Simulation summary

DFT-HSE06 gives a gadolinium atom occupying a silver lattice site in tetragonal AgCuAl2Se4 (I-42m) (remark: 4f levels left out) a (2+/0) defect level above the top of the valence band of 1.32 eV and a (2+/0) defect level below the bottom of the conduction band of 0.42 eV.
r²SCAN with HSE06 band edges predicts that a sulfur atom occupying an oxygen lattice site in cubic Dy2O3 (remark: further charges may be stable; 4f levels left out) has a (4+/2+) defect level above the top of the valence band of 0.92 eV, a (4+/2+) defect level below the bottom of the conduction band of 4.57 eV, a (2+/0) defect level above the top of the valence band of 1.65 eV, a (2+/0) defect level below the bottom of the conduction band of 3.83 eV, a (0/1-) defect level above the top of the valence band of 5.15 eV and a (0/1-) defect level below the bottom of the conduction band of 0.33 eV.
DFT-HSE06 gives antisite indium on the tantalum sublattice in double perovskite Ba2InTaO6 (remark: further charges may be stable) a (0/2-) defect level above the top of the valence band of 0.79 eV and a (0/2-) defect level below the bottom of the conduction band of 5.09 eV.
DFT-HSE06 predicts that a chlorine atom occupying an oxygen lattice site in tetragonal SrTiO3 (P4mm) (site 1b, x/a = 0.5, y/b = 0.5, z/c = 0.02) (remark: By its imaginary polar vibration the perfect crystal would distort at 0 K, and these numbers are for the undistorted form) has a (1+/0) defect level above the top of the valence band of 3.36 eV and a (1+/0) defect level below the bottom of the conduction band of 0.00 eV.